{"formula": "(001)-oriented SnF4 surface", "case": "ligand transfer F* + TiCl4 → Cl* + TiFCl3, which hands Cl to a top Sn atom (originally bonded to 6 F; already with 1 Cl in place of as many F), 1.65 nm² surface cell", "xc": "r²SCAN+rVV10", "remark": "the product has a lower form", "equilibrium length of the newly formed Cl-Sn bond in the optimized product structure [angstrom]": 2.52}